Calculated properties

Q: What does r2SCAN on HSE06 geometries give for a Lu-on-Hf substitution in o-HfO2 in Pca21, no. 29 (charge +1, spin 1, about C1 symmetry, nucleus: O with 3 Hf at 2.05 to 2.29 Å, 2.36 Å from the atom with the most spin) (remark: a lower, rearranged state exists; the electron may be partly the host's own)?
A: The quadrupole coupling eQVzz/h of ¹⁷O is -4.89 MHz and the net spin on the atom (in its Voronoi cell) is 0.306 electrons.